PBEsol run on ScNi3Ga2 (P63/mmc, hexagonal), (10-10) facet, film thickness 3.5 Å finished: density of states N(E) averaged over approximately E_F ± 0.2 eV = 0.720 states/eV per atom
HSE06 run on Ba4Rh2AuZn (P-6m2), (11-20) surface, 6.8 Å film (remark: doubtful) finished: density of states N(E) averaged over approximately E_F ± 0.2 eV = 0.483 states/eV per atom
r2SCAN+SOC run on Cu5GaAl2 (I4/mmm) finished: density of states N(E) averaged over approximately E_F ± 0.2 eV = 0.206 states/eV per atom
PBEsol run on YTi2Al4 (I4/mmm, tetragonal), (100) facet, film thickness 3.4 Å finished: density of states N(E) averaged over approximately E_F ± 0.2 eV = 1.548 states/eV per atom
r2SCAN run on Ni6SnTeSe (I4mm, tetragonal), (100) facet, film thickness 3.7 Å finished: density of states N(E) averaged over approximately E_F ± 0.2 eV = 1.103 states/eV per atom
r2SCAN run on CaMgAuAl (C2/m) finished: density of states N(E) averaged over approximately E_F ± 0.2 eV = 0.404 states/eV per atom
HSE06 run on Ag3CuAl3 (I4mm, tetragonal), (110) facet, film thickness 6.3 Å (remark: doubtful) finished: density of states N(E) averaged over approximately E_F ± 0.2 eV = 0.275 states/eV per atom
HISS run on Ti4SnN2O (P-6m2, hexagonal), (11-20) facet, film thickness 6.1 Å finished: density of states N(E) averaged over approximately E_F ± 0.2 eV = 0.320 states/eV per atom
HSE06 run on D019 Ni3In, (10-10) facet, film thickness 9.1 Å finished: density of states N(E) averaged over approximately E_F ± 0.2 eV = 0.275 states/eV per atom, spin polarization near the Fermi level = -16.22 %, largest atomic spin magnetic moment = 0.936 Bohr magnetons
PBEsol run on MgZr4Rh5 (P4/mmm, tetragonal), (110) facet, film thickness 9.2 Å finished: density of states N(E) averaged over approximately E_F ± 0.2 eV = 0.589 states/eV per atom
r2SCAN run on Hf2Zr2VSe10 (C2/m, monoclinic), two-dimensional crystal, layer number N = 1 finished: density of states N(E) averaged over approximately E_F ± 0.2 eV = 0.160 states/eV per atom, spin polarization near the Fermi level = 58.16 %, largest atomic spin magnetic moment = 1.344 Bohr magnetons
TM run on Zr2NbCN2 (I4/mmm), (110) surface, 9.0 Å film finished: density of states N(E) averaged over approximately E_F ± 0.2 eV = 0.386 states/eV per atom
HSE06 run on ordered W1.5Mo1.5Al (R32, rhombohedral), (10-10) facet, film thickness 6.0 Å finished: density of states N(E) averaged over approximately E_F ± 0.2 eV = 0.620 states/eV per atom
r2SCAN+D3(BJ)-ATM+SOC run on HfTi2N2 (Immm), (100) surface, 7.7 Å film finished: density of states N(E) averaged over approximately E_F ± 0.2 eV = 0.796 states/eV per atom
r2SCAN run on La2YSb2 (P4/mbm), (100) surface, 12.5 Å film finished: density of states N(E) averaged over approximately E_F ± 0.2 eV = 1.141 states/eV per atom
vdW-DF3-opt2 run on ScCo6Ge4Si2 (P6/mmm, hexagonal), (10-11) facet, film thickness 7.4 Å finished: density of states N(E) averaged over approximately E_F ± 0.2 eV = 0.831 states/eV per atom
HISS+SOC run on V2W, (10-10) surface slab, t_film ≈ 11 Å, surface ∥ parent {211}_cubic, outermost V → Cr finished: density of states N(E) averaged over approximately E_F ± 0.2 eV = 0.633 states/eV per atom
r2SCAN run on EuCo2P2 (I4/mmm) (remark: doubtful: it relaxed to a cell whose proportions differ from the given one's by over 8%) finished: density of states N(E) averaged over approximately E_F ± 0.2 eV = 0.664 states/eV per atom, spin polarization near the Fermi level = 39.73 %, largest atomic spin magnetic moment = 6.798 Bohr magnetons
r2SCAN run on Hf2CSb (P63/mmc, hexagonal), (11-20) facet, film thickness 6.8 Å finished: density of states N(E) averaged over approximately E_F ± 0.2 eV = 0.439 states/eV per atom
PBEsol run on V5Sn (Cmmm, orthorhombic), (100) facet, film thickness 4.3 Å finished: density of states N(E) averaged over approximately E_F ± 0.2 eV = 1.185 states/eV per atom
LDA run on Mg4SnSb (P4/mmm) finished: density of states N(E) averaged over approximately E_F ± 0.2 eV = 0.437 states/eV per atom
HSE06 run on C14 Laves phase CaCd2, (10-10) facet, film thickness 10.3 Å finished: density of states N(E) averaged over approximately E_F ± 0.2 eV = 0.513 states/eV per atom
PBEsol+SOC run on TmZnSn2 (P4/nmm, tetragonal) finished: density of states N(E) averaged over approximately E_F ± 0.2 eV = 2.424 states/eV per atom, largest atomic spin magnetic moment = 1.101 Bohr magnetons, maximum on-site orbital magnetic moment (absolute value) = 2.038 Bohr magnetons
r2SCAN run on La4AgIn (P4/mmm), (110) surface, 8.3 Å film finished: density of states N(E) averaged over approximately E_F ± 0.2 eV = 1.307 states/eV per atom